Q: What does B3LYP-D4/C-PCM with no outer waters give for aqueous [Si(C4H3O6)(OH)3]²⁻ (trigonal bipyramidal, singlet, ligand bound by 1 alcohol O and 1 carboxyl O, protonated at alcohol O; ligand, in any protonation state: L-tartrate)?
A: The bond length from Si to the ligand's alcohol O is 1.680 Å, the d(Si–O_carboxyl) is 1.980 angstrom, the min. bond length (Si-OH) is 1.674 angstrom and the longest Si–OH bond length is 1.702 angstrom.

Q: What does B3LYP-D4/C-PCM with no outer waters give for aqueous [Si(C4H3O5)(OH)3]²⁻ (tetrahedral, singlet, ligand bound by 1 alcohol O; ligand, in any protonation state: L-malate)?
A: The bond length from Si to the ligand's alcohol O is 1.636 Å, the min. bond length (Si-OH) is 1.632 angstrom and the longest Si–OH bond length is 1.649 angstrom.